DFT results

Within HSE06 on r2SCAN geometries, a Zn atom (bonded to 4 O; 3.79 Å from the defect) at an O vacancy holding one H (charge -1; as H on metal; the missing O was bonded to 3 Ga; nearest metals Ga at 1.9 Å, Ga at 2.4 Å, Ga at 2.5 Å, Ga at 2.7 Å and Zn at 3.4 Å) in a-InGaZnO4 (cooling rate 3 K/ps) (remark: such values missed their lab check; a learned potential made the glass; it may ionize in a larger cell; metals trap two of the electrons, and in HSE06 such forms are almost never as stable as charge +1; the sign means little, as η is near 1) is found to have a zinc-67 quadrupolar coupling C_Q of -14.0 MHz.
A Zn atom (bonded to 5 O at 2.01 to 2.17 Å) in amorphous In-Ga-Zn oxide (In:Ga:Zn = 1:1:2) (defect-free, quenched sample 1) was studied in HSE06 on r2SCAN geometries (remark: such values missed their lab check; a learned potential made the glass; the sign means little, as η is near 1), where its zinc-67 quadrupolar coupling C_Q equals -17.5 MHz.